Simulation summary

Q: What does GGA-PBE give for SnZrS4 (C2/m) (on the lattice of TiSnS4)?
A: The density of states N(E) averaged over approximately EF ± 0.2 eV is 0.108 states/eV per atom.

Q: What does GGA-PBEsol give for InBSb2 (P-4m2)?
A: The density of states N(E) averaged over approximately EF ± 0.2 eV is 0.128 states/eV per atom, the Hill shear modulus is 27.97 GPa, the polycrystalline Young's modulus (Hill) is 72.99 GPa, the C11 is 95.80 GPa, the C12 is 37.16 GPa and the C13 is 47.70 GPa.

Task: estimate the GGA-PBEsol result for InCuCo (P63/mmc).
Answer: density of states N(E) averaged over approximately EF ± 0.2 eV 0.691 states/eV per atom, spin polarization ratio near the Fermi energy -42.47 % and largest on-site spin moment 1.152 μ_B

Task: estimate the LDA result for PbHgSe2 (P-6m2) (remark: doubtful).
Answer: density of states N(E) averaged over approximately EF ± 0.2 eV 0.171 states/eV per atom